LDA (VWN) gives Sc2SiGeTe6 in R3 a theoretical minimum direct band gap of 0.912 eV.
MVS gives In2Ga2AsSb3 in R3m (remark: doubtful: the gap is so narrow that the bands may be crossed or inverted) a theoretical minimum direct band gap of 0.031 eV.